1. Fe3Pt4Ni2 (C2/m), (100) face, d_slab = 3.9 Å: PBEsol net magnetization 1.40 μB/atom
2. FeCo5 (P4/mmm): r2SCAN net magnetization 1.97 μB/atom
3. TaCrB4 (P6/mmm): r2SCAN net magnetization 0.38 μB/atom
4. W4Mn (I4/m), (100) face, d_slab = 6.9 Å: HISS net magnetization 0.69 μB/atom
5. KOsOCl4 (C2/m), ultrathin sheet, 2 ML: HSE06+D3(BJ) (remark: doubtful) net magnetization 0.07 μB/atom
6. MnAu2Sn6 (Immm), (110) face, d_slab = 11.1 Å: r2SCAN net magnetization 0.41 μB/atom
7. CuZn2P2O8 (P-1), (001) face, d_slab = 6.1 Å: PBEsol+SOC net magnetization 0.08 μB/atom
8. RuCo4Ni2 (I4mm), (100) face, d_slab = 3.8 Å: BEEF-vdW net magnetization 1.21 μB/atom
9. Co2AgCu (R3m), (11-20) surface, 5.2 Å film: HSE06 net magnetization 1.02 μB/atom
10. VSnSSe3 (Pm): rVV10 net magnetization 0.12 μB/atom
11. TiCo2Se3 (P2_1/m), ultrathin sheet, 2 ML: GAM net magnetization 0.60 μB/atom
12. NiWO4 (P2_1/c), (010) face, d_slab = 7.0 Å: PBEsol net magnetization 0.33 μB/atom
13. CrAl (Pnma), (010) face, d_slab = 4.1 Å: r2SCAN net magnetization 0.62 μB/atom
14. ordered UO2Br0.5Cl0.5, ultrathin sheet: optB86b-vdW+U+SOC net magnetization 0.19 μB/atom
15. L12 UAl3, (111) face, d_slab = 9.7 Å: LDA (remark: not the ground state) net magnetization 0.46 μB/atom
16. La2ZnCrO6 (R-3): r2SCAN net magnetization 0.20 μB/atom